Simulation summary

| formula | symmetry | theory | shear modulus [GPa] | tensile modulus [GPa] |
|---|---|---|---|---|
| hexagonal Mg3ScB8 | No. 191 | DFT (r2SCAN) | 137 | 321 |
| monoclinic Cu3GeTa2NbO11 | No. 15 | DFT (r2SCAN) | 58 | 159 |